First-principles data

BaTe3O7 (#14) by DFT-r2SCAN => ΔH_f -1.56 eV/atom
NiCu5Ge2 (#55) by DFT-r2SCAN => ΔH_f -0.01 eV/atom
Nb2PtSe6 (#12) by r2SCAN+rVV10 => ΔH_f -0.74 eV/atom
C6H18FeHgN4S5Sb2 (#2) by r2SCAN+rVV10 => ΔH_f -0.22 eV/atom
FrBe2F5 (C2) by DFT-r2SCAN => ΔH_f -3.42 eV/atom
AuSc4N3 (#194) by DFT-r2SCAN => ΔH_f -1.77 eV/atom
SmFe2Ge2 (#139) by DFT-r2SCAN => ΔH_f -0.48 eV/atom
Y2AgAu2 (#127) by DFT-r2SCAN => ΔH_f -0.74 eV/atom
C12H22Cl2MgN10O6 (#2) by r2SCAN+rVV10 => ΔH_f -0.46 eV/atom
Fe3P6O20 (C2221) by r2SCAN+U => ΔH_f -2.18 eV/atom
La3Cu2In7 (#65) by DFT-r2SCAN => ΔH_f -0.51 eV/atom
YPd2Si (Pnma) by DFT-r2SCAN => ΔH_f -1.00 eV/atom